NbTaLiNaO6 (space group R3, No. 146) by PBE0@PBE => theoretical Eg 5.81 eV
PdCs2Br4 (space group P4/mmm, No. 123) by DFT-PBEsol => lowest optical-branch frequency at the BZ center (negative for an imaginary mode) 49.62 cm^-1, direction-averaged optical dielectric constant 3.000, static refractive index n(0) averaged over directions 1.732
PbGeCSi (space group P3m1, No. 156) by DFT (LDA) => average volume per atom 18.9 A^3/atom
IrLaP (space group I41md, No. 109) by DFT-PBEsol => average volume per atom 20.1 A^3/atom
SnIn (space group P63/mmc, No. 194) by WC (remark: doubtful: it includes the strain energy of another functional's geometry) => energy per atom referenced to the Cmme structure 80.97 meV per atom
BiSbS3, free-standing 2D crystal by DFT-r2SCAN (remark: doubtful) => electron affinity (EA) 5.15 eV
Sn2CuAg2Ni3 (space group Pm, No. 6), +1% (010) biaxial strain by DFT-PBEsol => average volume per atom 14.6 A^3/atom
Al4PAs3 (space group Pmm2, No. 25), -0.8% (001) biaxial strain by PBEsol+D3(BJ) => theoretical Eg 1.07 eV
InAl3P2Sb2 (space group R3m) by DFT-r2SCAN => average volume per atom 26.1 A^3/atom
cubic LaH3, +0.5% [110] uniaxial strain by revPBE => lowest optical-branch frequency at the BZ center (negative for an imaginary mode) 261.9 cm^-1
AlB2-type VB2 by DFT-PBEsol => B0 300 GPa; vs measured: bulk modulus 322 GPa
SnO2 (space group C2221) by DFT-PBEsol => average electron effective mass 0.47 m0; vs measured: SnO2 (P42/mnm): electron mass 0.3 m_e (density-of-states)
Ga2AlIn3N6 (space group P31m, No. 157), -1.5% [0001] uniaxial strain by DFT-PBE => theoretical Eg (direct) 0.782 eV
Ni3PdGe2Si2 (space group Pm, No. 6) by PET-OMat-S (machine-learned potential) => lowest optical-branch frequency at the BZ center (negative for an imaginary mode) 111.1 cm^-1
Al2CaSrO6 (space group P4/mmm, No. 123), +1.5% [001] uniaxial strain by DFT-PBE => strain averaged over the two transverse directions -0.380 %
Pb3NiP4 (space group I-42m, No. 121) by r2SCAN+rVV10 => near-Fermi-level density of states (DOS, window half-width ≈ 0.2 eV) 0.218 states/eV per atom
CoAl2O4 (space group Fd-3m), -3.6% uniaxial strain along [110] by DFT (LDA) => density ρ 4.644 g cm⁻³, average nearest-neighbor distance 1.888 Å, shortest O–X distance (X in the first shell) 1.873 Å, distance from O to its farthest first-shell neighbor 1.917 Å, strain averaged over the two transverse directions 1.074 %; vs measured: unstrained CoAl2O4 (spinel, Fd-3m): density 4.5 g/cm³ (X-ray density)
Cs4HFBr2 (space group Cmmm, No. 65), -1.2% (010) biaxial strain by DFT-PBE => cell parameter a 11.63 Å, lattice parameter b 12.55 Å, cell parameter along the c axis 4.124 Å, density ρ 3.924 g cm⁻³, average nearest-neighbor distance 3.156 Å, shortest Cs–X distance (X in the first shell) 2.916 Å
CuAl2 (space group P-3m1) by DFT-r2SCAN => near-Fermi-level density of states (DOS, window half-width ≈ 0.2 eV) 0.231 states/eV per atom
NbTiN2 (space group P-6m2, No. 187), at 4 gigapascals by DFT-r2SCAN => average volume per atom 10.0 A^3/atom
TiS2 (space group P-3m1) by DFT (LDA) (remark: doubtful) => near-Fermi-level density of states (DOS, window half-width ≈ 0.2 eV) 0.205 states/eV per atom
HfZrMo2N4 (space group C2) by revPBE => theoretical Eg 0.00 eV
CdZn3Se3Te (space group Pmm2), +5.4% shear strain between [010] and [100] by PBE0@PBE => theoretical Eg (direct) 2.254 eV
Ti5Ge3 (space group P63/mcm, No. 193), -3% (11-20) biaxial strain by MACE-MPA-0 (machine-learned potential) => strain energy 21.84 meV per atom, half-trace of the in-plane stress tensor (compression negative) -7.584 GPa
SnGa4Se7 (space group Pc), -0.5% uniaxial strain along [001] by DFT-r2SCAN => strain energy 0.163 meV per atom, applied uniaxial stress (σ > 0 for tension) -0.303 GPa
CuBa2Se3 (space group P-6, No. 174) by SevenNet-0 (machine-learned potential) => average volume per atom 39.8 A^3/atom
rutile-type WO2 by DFT (LDA) (remark: doubtful) => near-Fermi-level density of states (DOS, window half-width ≈ 0.2 eV) 0.265 states/eV per atom
21R-SiC (space group R3m), +2.25% shear strain between [0001] and [1-100] by DFT-PBEsol => average nearest-neighbor distance 1.881 Å, shortest Si–X distance (X in the first shell) 1.879 Å, distance from Si to its farthest first-shell neighbor 1.896 Å
Li3Fe4SbO8 (space group C2/m) by PBE+U => magnetization M 0.00 μ_B/atom
AlBN2 (space group P-6m2, No. 187) by HSE06@PBE => theoretical Eg 4.45 eV
Sn2Mn4CN (space group P-3m1, No. 164) by PET-OMat-S (machine-learned potential) => Hill-averaged shear modulus GH 56.06 GPa, VRH-averaged elastic modulus E 147.2 GPa, elastic stiffness constant C11 222.9 GPa, elastic stiffness constant C12 104.8 GPa, elastic stiffness constant C13 74.14 GPa, elastic stiffness constant C33 225.8 GPa
PbSi2C2Sn (space group P3m1, No. 156) by PET-MAD-S 1.6 (machine-learned potential) => heat of formation 0.07 eV atom⁻¹